aqueous-phase reaction of HF with Si(SiH₃)(OH)₂-SiH₃ (Si cluster model) that breaks the Si-Si bond, plus 2 explicit H2O, etchant conc. 1 M, proceeding associatively by r2SCAN-D4/SMD//B3LYP-D4 (remark: this method missed its lab check) -> Gibbs energy barrier at 25 °C (largest rise from the reactants or any minimum reached first) 73.2 kJ/mol, log10 of the Eyring rate per bond in s⁻¹ (25 °C, 1 mol/L of etchant) 0.0
(001)-oriented monoclinic HfO₂ after surface hydroxylation (7.6 × 10¹⁴ OH/cm² in bridging sites), surface Hf atom (bonded to 6 O, and to O of the adsorbate; 1.1 Å below the adsorbate-free surface's top heavy atom) beside intact adsorbed EtOH, surface coverage 0.95 nm⁻² by HSE06 ΔSCF on r2SCAN+rVV10 geometries (remark: its lab check passed, but had no case like this; less sure for a transition metal in a compound) -> core-level Hf 4f7/2 binding-energy shift (relative to the substrate's own line) 0.07 eV
wurtzite aluminum nitride, aluminum-on-nitrogen antisite, total magnetic moment 3 μB for q = +1 and 2 μB for q = 0 by DD-r2SCAN -> transition level above valence band (+1/0) 4.08 eV, transition level below conduction band (+1/0) 2.57 eV
an O vacancy near the interface of Al2O3 on As-terminated GaAs(001), 1.8 Å into the amorphous Al2O3 from interface 1, the upper As-terminated (001) face of GaAs against Al2O3, at a site bonded to 3 Al by TASK (remark: one site in one model; a metastable level in HSE06; the glass itself may hold the carrier; the same calculation in HSE06 missed its lab check) -> transition level above valence band of GaAs (0/-1) 1.43 eV, transition level above valence band of GaAs (-1/-2) 1.44 eV
hydrogen loss from adsorbed SiH₂Cl₂ (SiH₂Cl₂* → SiHCl₂* + H*) on the Si-terminated C54-TiSi₂(111) slab carrying 4.4 preadsorbed CH₃CH(CH₃)O/nm², surface cell area 1.36 nm² by harmonic transition-state theory on rev-vdW-DF2 (remark: this method missed its lab check on clean surfaces' barriers; the layer has a lower arrangement that the search missed; the surface itself rearranges; counts from the reactant's rearranged layer; the top may be too high, as its layer is in a higher form than the reactant's; the search may have missed a lower arrangement of the layer; getting through the layer probably has a higher barrier) -> log10 of the reaction probability per collision from the gas (300 °C, if the layer doesn't block it) -12.2
interstitial boron at the coincidence interface joining Si-terminated CoSi₂(111) and Ta-terminated WC-type TaN(0001), 1 solute per 0.86 nm², 7:12 surface unit cell match, twist angle 10.9°, TaN strain -2.2% and -2.2% by PBEsol (remark: the same calculation in r2SCAN missed its lab check; an idealized interface, with no sites tried inside the TaN; it's nearly two separate defects in one place; on the faces it's nearly two separate defects; the conductor would break within itself first) -> Rice-Wang change in the work of separation per solute atom (negative if embrittling) (solute on the CoSi2 fracture surface) 0.35 eV
substrate-free ZrO₂ film 6 cation layers thick, cut parallel to the (1̄11) plane of the monoclinic P21/c crystal, adsorbate-free, 1 Ba substituted for Zr and 1 O removed per 44 Å² cell, Ba at the film center by r2SCAN on r2SCAN+rVV10 geometries (remark: not checked against measurements) -> solution energy (taking up rock-salt BaO and giving off monoclinic ZrO2) 1.803 eV per Ba, magnitude of the change on doping in the vacuum-level step 0.25 eV
α-aluminum oxide, substitutional silicon impurity at the aluminum site adjacent to a substitutional lanthanum impurity at the aluminum site, q = -1, point group C1 by PBEsol at r2SCAN's lattice -> mean distance from Si to 3 O neighbours (for the defect's Si) 1.717 Å